First-principles data

PBE run on NiAs-type CrSb (#194), (11-20)-oriented surface, 4.0 Å film finished: density of states within about 0.4 eV of the Fermi level = 0.511 states/eV per atom, spin polarisation near the Fermi level = 65.49 %, largest spin moment on one atom = 3.159 μB
SCAN run on A15 Nb3Pb (Pm-3n), neutral Pb vacancy, 32-atom cell finished: density of states within about 0.4 eV of the Fermi level = 1.106 states/eV per atom
PBE run on MoWN2 (#156), neutral missing Mo atom (v_Mo) (site 1 of 2), 32-atom cell finished: density of states within about 0.4 eV of the Fermi level = 0.367 states/eV per atom
BLYP run on Ti4HfN5 (#87) finished: density of states within about 0.4 eV of the Fermi level = 0.434 states/eV per atom
vdW-DF2 run on 1T-TaS2 finished: density of states within about 0.4 eV of the Fermi level = 0.557 states/eV per atom
LDA (VWN) run on NbTiSr2O6 (#123) finished: density of states within about 0.4 eV of the Fermi level = 0.212 states/eV per atom
r2SCAN run on BiIn7 (#187) finished: density of states within about 0.4 eV of the Fermi level = 0.500 states/eV per atom
TPSS run on ZrHf2CN2 (#107), Ti-for-Hf substitution (Ti_Hf) (next to 1 C and 5 N), 10% Ti finished: density of states within about 0.4 eV of the Fermi level = 0.249 states/eV per atom
LDA run on rock-salt ZrN finished: density of states within about 0.4 eV of the Fermi level = 0.319 states/eV per atom
PBEsol run on L12 PtFe3, Mn-for-Fe substitution (Mn_Fe), 4.17% Mn finished: density of states within about 0.4 eV of the Fermi level = 1.219 states/eV per atom, spin polarisation near the Fermi level = -26.20 %, net spin moment of the cell = 64.61 μB, largest spin moment on one atom = 2.938 μB
PBEsol run on PdCu3 (P4/mmm), neutral Pd vacancy, under -2% of biaxial strain in the (001) plane, 32-atom cell finished: density of states within about 0.4 eV of the Fermi level = 0.331 states/eV per atom
PBE run on MgAl (P2/m), Li substituting for Mg (13-fold site), 8.33% Li finished: density of states within about 0.4 eV of the Fermi level = 0.373 states/eV per atom
PBE run on PtCoO2 (R-3m), Fe substituting for Co, under -2.25% of biaxial strain in the (0001) plane (on the ordered crystal's own axes), 14.3% Fe finished: density of states within about 0.4 eV of the Fermi level = 0.348 states/eV per atom, spin polarisation near the Fermi level = -31.98 %, net spin moment of the cell = 0.673 μB, largest spin moment on one atom = 0.698 μB
PBE run on WK2Cl6 (#225), Tl-for-K substitution (Tl_K), 1 in 8 (remark: doubtful) finished: density of states within about 0.4 eV of the Fermi level = 0.775 states/eV per atom
WC run on Ni2Co2MoV (#5) finished: density of states within about 0.4 eV of the Fermi level = 1.181 states/eV per atom
PBEsol run on GaTa2C MAX phase, N-for-C substitution (N_C), 1 in 8 finished: density of states within about 0.4 eV of the Fermi level = 0.360 states/eV per atom